Simulation summary

formula & space group & method & remark & mean Fermi velocity [10⁵ m/s] \\
\hline
B2 MnPd & Pm-3m & GGA-PBE & not the ground state; doubtful & 5.097 \\
orthorhombic ZrAl₂Sn & Pmm2, No. 25 & GGA-PBEsol & doubtful & 4.903 \\
Cd & P6/mmm & r²SCAN & doubtful & 13.84 \\
TlGaAs2 & P4/mmm & GGA-PBEsol & doubtful & 9.006 \\